First-principles data

| compound | symmetry | system | method | computed lowest direct band-gap energy E_dir [eV] |
|---|---|---|---|---|
| CaGaAlSe2S2 | P21 | -1.6% biaxial strain in the (010) plane | Hartree-Fock | 8.746 |